First-principles data

CHfRuW (space group #187) was studied in PET-MAD-S 1.6 (machine-learned potential), where its bulk modulus equals 246 GPa.
Within MS2, MgO3Zn2 (space group #139) is found to have an effective mass of electrons of 0.23 mₑ.